First-principles data

Compound & Symmetry & System & Functional & Result & experiment \\
\hline
Pb3P6O6N8 & P-3 & - & DFT-r2SCAN & hole mass (in the ab plane) 0.91 m_e & - \\
Y3Ag4Ge2Si2 & Immm & - & DFT-r2SCAN & plasma frequency 2.96 eV; rms Fermi velocity 5.67 ×10⁵ m/s; resistivity times mean free path 34.6 ×10⁻¹⁶ Ω m²; lowest plasma frequency 2.05 eV; highest plasma frequency 3.74 eV; resistivity times mean free path along best axis 24.7 ×10⁻¹⁶ Ω m² & - \\
CaBi2F8 & I4/mmm & - & r2SCAN shifted to the HSE06 gap + SOC & refractive index at 589 nm (across c) 1.74; refractive index at 589 nm (along c) 1.71 & - \\
RbAgScCl6 & C2 & - & r2SCAN+rVV10 & net magnetic moment 0.1 μB per atom & - \\
CaCuF5 & P21/c & - & DFT-r2SCAN & volume 13 Å³ per atom & - \\
La6MnTe2 & P-62m & - & r2SCAN+rVV10 & magnetisation 0.015 T; spin polarisation at Fermi level -3 % & - \\
Ni9Si4B2 & I-42m & - & DFT-r2SCAN & formation energy -0.5 eV per atom & - \\
Ti2MnPtSb2 & R3m & - & DFT-r2SCAN & states at Fermi level with spin-orbit coupling 0.31 per eV per atom & - \\
Au4Zn2Ga & Cmcm & - & DFT-r2SCAN & reflectance (450 nm) 73 %; reflectance (550 nm) 75 %; reflectance (633 nm) 77 %; reflectance (650 nm) 77 % & - \\
ScAu & Cmcm & - & DFT-r2SCAN & reflectance (450 nm) 38 %; reflectance (550 nm) 52 %; reflectance (633 nm) 64 %; reflectance (650 nm) 64 % & - \\
KSrP & Pnma & - & r2SCAN+rVV10 & theoretical least direct gap 2.00 eV & - \\
Hf2V3Ni & R-3m & - & DFT-r2SCAN & formation energy -0.2 eV per atom & - \\
Ca2Pd3Bi4 & I4/mmm & - & r2SCAN+rVV10 & resistivity times mean free path along worst axis 108 ×10⁻¹⁶ Ω m² & - \\
Fe11InO16 & Cmcm & - & r2SCAN+U & mean Bader basin volume (Fe) 8.6 Å³; mean Bader basin volume (In) 13.9 Å³; mean Bader basin volume (O) 12.5 Å³ & - \\
AgZn2F6 & P42/mnm & - & DFT-r2SCAN & field gradient Vzz (Ag) 25.3 ×10²¹ V/m²; field gradient's asymmetry (Ag) 0.21; field gradient Vzz (Zn) -4.09 ×10²¹ V/m²; field gradient's asymmetry (Zn) 0.53; quadrupole coupling size (Zn) 12.1 MHz; highest NQR line (Zn) 3.45 MHz & - \\
Ti4MnSb2 & I4/mcm & - & DFT-r2SCAN & electrons per atom (filled shells, Ti 3d) 2.9; band centre from the Fermi level (filled shells, Ti 3d) -1.84 eV; electrons per atom (filled shells, Mn 3d) 5.8; band centre from the Fermi level (filled shells, Mn 3d) -2.50 eV; electrons per atom (filled shells, Sb 5s) 1.6; band centre from the Fermi level (filled shells, Sb 5s) -9.94 eV & - \\
Co2Ni & C2/m & - & DFT-r2SCAN & electrons per atom (filled shells, Co 3d) 7.7; band centre from the Fermi level (filled shells, Co 3d) -2.99 eV; electrons per atom (filled shells, Ni 3d) 8.8; band centre from the Fermi level (filled shells, Ni 3d) -2.38 eV & - \\
SrCa8Sb6 & R-3 & - & r2SCAN+rVV10 & electron density of states mass 1.7 m_e; effective density of conduction states at 300 K 5.6e+19 per cm³; distance to the next conduction band 0.14 eV; hole mass 0.51 m_e; hole density of states mass 0.73 m_e; effective density of valence states at 300 K 1.6e+19 per cm³ & - \\
SrAl2Po4 & Cccm & - & r2SCAN+rVV10 & volume 36 Å³ per atom & - \\
Pt2Zn3 & C2/m & - & DFT-r2SCAN & width of hyperbolic range 0.00 eV; mean interband ε2 from 800 to 2500 nm 20 & - \\
LiMg(NH3)2(BH4)3 & P63/m & - & DFT-r2SCAN & electrons per atom (filled shells, B 2p) 2.8; band centre from the valence band top (filled shells, B 2p) -0.93 eV; electrons per atom (filled shells, N 2p) 4.4; band centre from the valence band top (filled shells, N 2p) -3.82 eV; electrons per atom (filled shells, H 1s) 0.8; band centre from the valence band top (filled shells, H 1s) -2.78 eV & - \\
arsenopyrite-type RuAsS & - & - & GW (G0W0 from r2SCAN) & theoretical band gap 1.3 eV & optical gap = 1.2 eV (arsenopyrite type, 298 K, approximate, diffuse reflectance) \\
Na2BaCrO4 & I-42m & - & r2SCAN+U & mean Bader basin volume (Na) 8.5 Å³; mean Bader basin volume (Ba) 24.8 Å³; mean Bader basin volume (Cr) 8.3 Å³; mean Bader basin volume (O) 17.1 Å³ & - \\
Sc5Sb2As & Pnma & 121Sb Mössbauer parameters & DFT-r2SCAN & isomer shift against InSb (Sb) 1.86 mm/s; quadrupole coupling (Sb) 2.26 mm/s; field gradient Vzz (Sb) -5.17 ×10²¹ V/m²; field gradient's asymmetry (Sb) 0.77 & - \\
Ca2TiPt3Si4 & P-4m2 & - & DFT-r2SCAN & states at the Fermi level 0.39 per eV per atom & - \\
CsAg2CuS2 & C2/m & - & r2SCAN + SOC & valence spin splitting 0.00 meV; valence spin splitting coefficient α 0.00 eV Å; conduction spin splitting 0.00 meV; conduction spin splitting coefficient α 0.00 eV Å & - \\
ilmenite-type MnGeO3 & R-3 & - & GW (G0W0 from r2SCAN) & theoretical least direct gap 3.74 eV; theoretical band gap with spin-orbit coupling 3.62 eV; quasiparticle weight at valence top 0.75; quasiparticle weight at conduction bottom 0.83 & - \\
Cu2RhO2(SeO4) & C2/c & - & r2SCAN+U & electrons per atom (filled shells, Cu 3d) 9.5; band centre from the Fermi level (filled shells, Cu 3d) -2.67 eV; electrons per atom (filled shells, Rh 4d) 7.1; band centre from the Fermi level (filled shells, Rh 4d) -3.28 eV; electrons per atom (filled shells, Se 4p) 1.7; band centre from the Fermi level (filled shells, Se 4p) -7.26 eV & - \\
Cs2Cu3CrF12 & R-3m & - & r2SCAN+U & site moments (Cr) 2.32 μB & - \\
Li3P11 & Cm & - & DFT-r2SCAN & energy above hull 0.0 meV/atom; cohesive energy 3.33 eV/atom; density 2.07 g/cm³ & - \\
SrYAuSe3 & P21/m & - & DFT-HSE06 & theoretical least direct gap 0.93 eV; theoretical band gap with spin-orbit coupling 0.89 eV; theoretical least direct gap with spin-orbit coupling 0.89 eV & - \\
Co9S8 & Fm-3m & - & DFT-r2SCAN & interband ε2 (3 eV) 13; interband ε2 (5 eV) 1.7 & - \\